Co3C in Pnma, at 300 K by r²SCAN -> median mean free path of heat-carrying phonons 10 nm, median phonon group velocity (heat-carrying modes) 3.1 km/s, median heat-carrier lifetime 3.0 ps
Fr4Br3Cl in Pm-3m by r2SCAN+rVV10 -> F_vib(50 K) 6 meV atom⁻¹, F_vib(100 K) -8 meV atom⁻¹, F_vib(200 K) -52 meV atom⁻¹, F_vib(298 K) -109 meV atom⁻¹, F_vib(600 K) -329 meV atom⁻¹, F_vib(1000 K) -680 meV atom⁻¹
KErO2 in R-3m by r²SCAN -> F_vib(50 K) 48 meV atom⁻¹, F_vib(100 K) 46 meV atom⁻¹, F_vib(200 K) 33 meV atom⁻¹, F_vib(298 K) 12 meV atom⁻¹, F_vib(600 K) -95 meV atom⁻¹, F_vib(1000 K) -293 meV atom⁻¹
Gd1 O24 Y15 in C2 by r²SCAN -> one-dimensional rms displacement of Gd atoms at 0 K 0.030 angstrom, one-dimensional rms displacement of Y atoms at 0 K 0.034 angstrom, one-dimensional rms displacement of O atoms at 0 K 0.055 angstrom
F12 Fe2 Li3 Na3 in Ia-3d by r2SCAN+U and HSE06 -> static dielectric constant κ 6.1
double perovskite Sr2HoNbO6 by r²SCAN -> phonon cut-off frequency ν_max 788 cm-1, phonon band centre 297 cm-1, Debye temperature from the mean phonon frequency 569 K, largest frequency gap in the phonon band structure 142 cm-1, phonon zero-point energy EZP 55.2 meV atom⁻¹, specific heat cv at 298 K 0.387 J g⁻¹ K⁻¹
Ca2 Mn1 Nb2 O8 in C2/c by r2SCAN+U and HSE06 -> static dielectric constant κ 18.3
MnFeGaO4 in Imma, at 300 K by r2SCAN+U -> intragrain lattice thermal conductivity along a for a grain size of 100 nm 7.6 W/(m·K), single-grain lattice thermal conductivity κl (b axis, 100 nm grain) 7.4 W/(m·K), κL ∥ c (within one 100 nm grain) 7.3 W/(m·K)
Cs4IrO4 in C2/m by r²SCAN -> average second-order on-site IFC of Cs atoms 42 N/m, average second-order on-site IFC of Ir atoms 480 N/m, average second-order on-site IFC of O atoms 150 N/m
As1 Li1 O4 Rb2 in Cmc21, n-type carriers by r2SCAN + SOC -> (S²σ/τ)_max at T = 300 K 2.8 ×10¹⁰ W/(m K² s), (S²σ/τ)_max at T = 600 K 7.8 ×10¹⁰ W/(m K² s), (S²σ/τ)_max at T = 900 K 14 ×10¹⁰ W/(m K² s)
S2 Si1 Sr2 Te2 in P21/m by r2SCAN+rVV10 -> average second-order on-site IFC of Sr atoms 57 N/m, average second-order on-site IFC of Si atoms 252 N/m, average second-order on-site IFC of Te atoms 85 N/m, average second-order on-site IFC of S atoms 134 N/m
Ca3 Mo1 O6 in P21/c, at 300 K by r²SCAN -> κL 2.3 W/(m·K), phonon thermal conductivity of the isotopically pure crystal 2.3 W/(m·K), lattice thermal conductivity at a crystallite size of 100 nm 2.0 W/(m·K), lattice thermal diffusivity 0.89 mm²/s, isochoric volumetric heat capacity 2.56 MJ/(m³ K), heat-capacity-weighted anharmonic linewidth (% of frequency) 4.9